DFT results

At the PBEsol on HSE06 geometries level, interstitial As in zinc-blende GaAs (space group F-43m) (charge 0, spin 1/2, about Cs symmetry, nucleus: As with 4 Ga at 2.43 to 2.48 Å, 4.63 Å from the atom with the most spin, mean of 2 alike) (remark: the sign means little, as η is near 1) shows a quadrupole coupling eQVzz/h of ⁷⁵As of 7.51 MHz.